{"compound": "3C-SiC", "space_group": "F-43m", "system": "interstitial Cu, charge +1, no free-carrier scattering, 1e20 defects/cm³", "method": "PBEsol (partly with r2SCAN force constants) + T-matrix and Boltzmann transport", "remark": "the same calculation in r2SCAN missed its lab check on dopants that give free carriers; the defect's scattering is probably a little low", "mean phonon-defect scattering rate at 2 THz (force-constant perturbation only) [ns⁻¹]": 0.098, "mean phonon-defect scattering rate at 3 THz (force-constant perturbation only) [ns⁻¹]": 0.58, "mean phonon-defect scattering rate at 4 THz (force-constant perturbation only) [ns⁻¹]": 2.2, "mean phonon-defect scattering rate at 6 THz (force-constant perturbation only) [ns⁻¹]": 16, "mean phonon-defect scattering rate at 8 THz (force-constant perturbation only) [ns⁻¹]": 64, "mean phonon-defect scattering rate at 12 THz (force-constant perturbation only) [ns⁻¹]": 87}